DFT results

free-standing (001) slab of monoclinic (P21/c) HfO₂ with 6 cation layers, 2×1 in-plane supercell, bare slab, 1 Al replacing Hf plus 1 F replacing O in a 53 Å² cell, dopants one cation layer below the surface
functional: LDA on r²SCAN+rVV10 geometries
remark: not checked against measurements
solution energy (taking up corundum and HF and giving off monoclinic HfO2 and H2O): 0.011 eV per Al
change on doping in the vacuum-level step (face near the dopants minus far face): 0.02 eV

free-standing (001) slab of monoclinic (P21/c) ZrO₂ with 6 cation layers, 1 Al (on Zr) + 1 H (interstitial) per 54 Å² 2×1 cell, clean faces, dopants at the film centre
functional: r²SCAN on r²SCAN+rVV10 geometries
remark: not checked against measurements
solution energy (taking up corundum and H2O and giving off monoclinic ZrO2): 0.802 eV per Al
magnitude of the change on doping in the vacuum-level step: 0.07 eV